[r2SCAN meta-GGA] YSc₅Ni₂Zn₄ in C2/m, No. 12: formation energy per atom = -0.42 eV/atom
[r2SCAN meta-GGA] BaIr₂GaSn in P4/nmm, No. 129: formation energy per atom = -0.50 eV/atom